Crystal, Symmetry, System, Theory, Remark, Mean outward relaxation of the nearest neighbours around the defect [Å], max. displacement of host atoms [Å]
In8N3Sb5, Cm, "neutral In vacancy (site 1 of 8), 48-atom cell", r2SCAN, -, 0.876, 0.883
rhombohedral Ba6PtAu2P, R3, "neutral Au antisite on the P site, calculated in a cell of 40 atoms", r2SCAN, -, 0.102, 0.155
triclinic MgAu8Ga2, P-1, "neutral Ga antisite on the Au site (site 4 of 4), calculated in a cell of 33 atoms", r2SCAN, -, -0.005, 0.573
cubic RbBaHgBi, F-43m, "neutral Ba antisite on the Rb site, calculated in a cell of 32 atoms", r2SCAN, -, -0.064, 0.096
hexagonal GeSi5, P-6m2, "neutral missing Si atom (site 4 of 5), calculated in a cell of 48 atoms", r2SCAN, "doubtful: the cell, or its vacuum, may be too small for this result", 0.191, 0.835
tetragonal Co2AuSe4, I41/amd, "neutral missing Au atom, calculated in a cell of 28 atoms", r2SCAN, -, -0.061, 0.063
tetragonal ZrTa2Ir9, P4/mmm, "neutral missing Ta atom, calculated in a cell of 24 atoms", r2SCAN, -, -0.039, 0.145
cubic Pt7Sn, Fm-3m, "neutral Pt antisite on the Sn site, calculated in a cell of 32 atoms", r2SCAN, -, -0.005, 0.005
rhombohedral InScO3, R3m, "neutral missing Sc atom, calculated in a cell of 35 atoms", r2SCAN, -, 0.069, 0.111
InGa7P6Sb2, Pm, "neutral P-on-Sb antisite (next to 4 Ga), 32-atom cell", r2SCAN, -, -0.181, 0.195
rhombohedral La8P3NTe4, R-3m, "neutral P antisite on the Te site (site 2 of 2), calculated in a cell of 32 atoms", r2SCAN, -, -0.178, 0.197
tetragonal Ru3CuAl4, P4/mmm, "neutral missing Ru atom (site 1 of 3), calculated in a cell of 32 atoms", r2SCAN, -, 0.007, 0.063
monoclinic La6CO5, C2/m, "neutral missing O atom (site 1 of 3), calculated in a cell of 36 atoms", r2SCAN, -, 0.070, 0.075
monoclinic TiCo2Se3, P21/m, "neutral missing Ti atom, calculated in a cell of 24 atoms", r2SCAN+rVV10, -, -0.021, 0.195
Na2PbCdCl6, R3, "neutral Na vacancy (site 1 of 2), 30-atom cell", r2SCAN, -, 0.081, 0.308
tetragonal Ti4TaN4, I4/m, "neutral missing Ti atom, calculated in a cell of 36 atoms", r2SCAN, -, 0.056, 0.087
triclinic Ga8Se3S5, P1, "neutral missing Ga atom (site 3 of 8), calculated in a cell of 32 atoms", r2SCAN+D3(BJ), -, -0.267, 1.329
orthorhombic ZnGaNO, Pmc21, "neutral Ga antisite on the Zn site, calculated in a cell of 32 atoms", r2SCAN, -, -0.088, 0.098
tetragonal MgSc2Zn, P4/mmm, "neutral Sc antisite on the Zn site, calculated in a cell of 32 atoms", r2SCAN, -, 0.148, 0.170
trigonal Cd8S3Se5, P3m1, "neutral missing Cd atom (site 1 of 8), calculated in a cell of 48 atoms", r2SCAN, -, -0.032, 0.273
orthorhombic Fr4AuCl3, Cmmm, "neutral missing Fr atom (next to 1 Au and 5 Cl), calculated in a cell of 32 atoms", r2SCAN, -, 0.212, 0.267
ScInGa2O6, Cm, "neutral Ga vacancy (4-fold site), 30-atom cell", HSE06, -, 0.252, 0.965
tetragonal Ti8AlC4, I4/m, "neutral missing Ti atom (site 1 of 2), calculated in a cell of 26 atoms", r2SCAN, -, -0.025, 0.202
monoclinic ZrGe2Si3N8, Cc, "neutral Si antisite on the Ge site (site 1 of 2), calculated in a cell of 28 atoms", HSE06, -, -0.081, 0.096